First-principles data

- MnAl3 (Cmcm, no. 63): r2SCAN largest atom-resolved magnetic moment 2.53 μB, net magnetization 0.00 T, spin polarization ratio at the Fermi energy (absolute value) 0.00 %, min(E_non-FM) − EFM -114 meV per magnetic atom